HSE predicts that interstitial calcium in orthorhombic ordered Sr0.75Ca0.25O (Cmmm) (remark: further charges may be stable) has a transition level above valence band (+2/+1) of 4.72 eV, a transition level below conduction band (+2/+1) of 0.09 eV, a transition level above valence band (+1/0) of 4.79 eV and a transition level below conduction band (+1/0) of 0.02 eV.

r²SCAN gives the (101) face of tetragonal CoGa5 (I4/mcm) (terminated by 3 Ga over Ga) a work function of 4.22 eV.

r²SCAN gives the (112) face of tetragonal Ti2Pt2GaBi (I-42d) (terminated by GaBi over Pt, from the bulk band edges) an electron affinity of 4.01 eV.

r²SCAN+U predicts that the (31-1) face of monoclinic Rb2LiVCl6 (C2/m) (terminated by 2 Cl over Rb2LiVCl2) has a filled surface states above valence top of 0.17 eV and a tensile surface stress averaged over directions of 0.0 N/m.

r²SCAN predicts that the (001) face of triclinic ordered Ga1.5Al0.5O3 (P-1) (terminated by 2 O over GaAl, from the bulk band edges) has an ionization energy of 8.33 eV.

r²SCAN gives the (001) face of orthorhombic RhSn2 (Cmce) (terminated by Sn over 2 Rh) a work function of 4.29 eV.

r²SCAN+rVV10 with HSE06 band edges gives yttrium on the barium site in rock salt barium selenide (Fm-3m) a transition level above valence band (+1/0) of 2.77 eV and a transition level below conduction band (+1/0) of 0.04 eV.

r²SCAN with HSE06 band edges gives alpha-pentalithium aluminate (remark: only lower bounds) a p type limit above valence band of 1.53 eV and a n type limit below conduction band of 0.59 eV.